Computed values

| Compound | Space group | Functional | Remark | Result |
|---|---|---|---|---|
| tetragonal NaGa2 | P4/nmm, #129 | DFT-PBE | - | average volume per atom 22.1 Å3/atom |
| K6AuTlSe3 | P63mc | r2SCAN+rVV10 | - | calculated smallest valence-to-conduction band separation at the same k-point 1.07 eV |
| LaYAg2 | P4/mmm | DFT-r2SCAN | the magnetic order is undecided | largest site-resolved magnetic moment 0.07 μB; saturation magnetisation μ_0M_s 0.01 T; absolute DOS spin polarization at EF 10 %; energy of the lowest non-ferromagnetic order relative to the ferromagnetic state 1 meV per magnetic atom |
| orthorhombic Ba2Pd2Hg | Immm, #71 | r2SCAN+rVV10 | - | formation energy -0.59 eV per atom |
| tetragonal NiPdZn2 | I4/mmm, #139 | DFT-PBEsol | - | electron-phonon resistivity at 300 K along the direction of highest conductivity 2.50 μΩ·cm; resistivity anisotropy ρ_max/ρ_min 1.98; phonon-limited electrical resistivity at 77 K from the Ziman formula 0.63 μΩ·cm; phonon-limited TCR at 300 K 0.356 % per K; Drude relaxation time at 300 K 28.8 fs; plasma frequency (PBEsol) 6.74 eV |
| rhombohedral NaLiSnTeO6 | R3, #146 | DFT-HSE06 | - | calculated smallest valence-to-conduction band separation at the same k-point 3.30 eV; density ρ 5.62 g/cm^3; ΔE vs. competing phases 69 meV atom⁻¹ |
| tetragonal Hf2AuBe2 | I4/mmm, #139 | DFT-r2SCAN | the magnetic order is undecided | magnetic moment 0.38 μ_B/atom |
| Nd3HfSb5 | P63/mcm | r2SCAN+rVV10 | 4f moments left out | magnetic moment 0.00 μ_B/atom |